## low quartz (SiO2), substitutional gallium on the silicon site, charge +1, spin 1, about C1 symmetry, nucleus: O with 2 Si at 1.59 to 1.64 Å, 2.48 Å from the atom with the most spin
DD-PBE0 on HSE06 geometries results
remark: HSE06, which gave the structure, may spread the hole too far
isotropic ¹⁷O hyperfine coupling a: -3.98 MHz
axial ¹⁷O hyperfine coupling b (A∥ = a + 2b): -8.17 MHz
net spin on the atom (in its Voronoi cell): 0.084 electrons

## bare Ru(0001) slab, tricarbonyl(2,3-dimethylbutadiene)ruthenium adsorbed on a full inhibitor layer of butylphosphonic acid (bound by BuPO3H2 → PC4H10O3* + ½ H2; 5.7 per nm²), surface cell area 1.57 nm²
r2SCAN+rVV10 results
remark: the reference layer relaxed to a lower form
shortest distance from the molecule's H to an inhibitor's H: 2.22 Å
height of the precursor's Ru above the undisturbed layer's top heavy atom: 2.5 Å
net Bader charge of the adsorbed molecule: 0.00 e

## wurtzite InN (P63mc), arsenic at an interstitial site
r2SCAN results
Bader charge of the As atom (defect charge +3): 1.20 e

## vacancy-compensated, anion-doped Pca2₁ Hf0.5Zr0.5O2 with N on 3.12% of anion sites and 1.56% of O sites empty, (001) film, biaxial strain ε = +2%, one quasi-random cation arrangement in a Hf16Zr16O61N2 cell
r2SCAN results
remark: not checked against measurements
lattice constant a: 5.368 Å
lattice constant b: 5.154 Å
lattice constant c: 5.039 Å

## gas-phase dissociative electron attachment e⁻ + InMe2(StBu) → InMe(StBu) + CH3⁻
r2SCAN-D4//ωB97X-D3(BJ) results
remark: not checked against measurements
thermochemical threshold energy at 0 K: 2.49 eV

## GeTe (R3m), polar rhombohedral structure, in tension along [0001], other stresses relaxed
r2SCAN results
transverse strain (perpendicular to the load and to [2-1-10], at 8.8% tensile strain): -1.3 %
transverse strain (perpendicular to the load and to [2-1-10], at 10% tensile strain): -1.5 %
transverse strain (perpendicular to the load and to [2-1-10], at 11% tensile strain): -1.6 %
transverse strain (perpendicular to the load and to [2-1-10], at 12.5% tensile strain): -1.8 %
transverse strain (perpendicular to the load and to [2-1-10], at 15% tensile strain): -2.2 %

## B4 ZnO, substitutional nitrogen on the oxygen site adjacent to substitutional nitrogen on the oxygen site, minimum-energy configuration at every charge state
HSE06 results
remark: the pair may not be bound; not checked against measurements
relaxation volume (charge -2, Fermi level at the valence band top): 2.7 Å³
relaxation volume (charge -2, Fermi level at the conduction band bottom): -2.5 Å³
slope of the formation energy with tensile biaxial strain in the (001) plane (charge -2, Fermi level at the valence band top): -9 meV/%
slope of the formation energy with tensile strain under uniaxial stress along [100] (charge -2, Fermi level at the valence band top, minimum over orientations): -9 meV/%
slope of the formation energy with tensile strain under uniaxial stress along [100] (charge -2, Fermi level at the valence band top, maximum over orientations): 1 meV/%

## Pt5ZnAs (P4/mmm), r2SCAN structure
HSE06 + Boltzmann transport with a constant relaxation time results
remark: the same calculation in r2SCAN missed its lab check on Hall coefficients for a constant mean free path
ordinary weak-field Hall coefficient at 295 K (negative if electron-like) (field along a): 3.77 ×10⁻¹⁰ m³/C
ordinary weak-field Hall coefficient at 295 K (negative if electron-like) (field along c): 2.80 ×10⁻¹⁰ m³/C
ordinary weak-field Hall coefficient at 295 K (negative if electron-like) (averaged over directions): 3.44 ×10⁻¹⁰ m³/C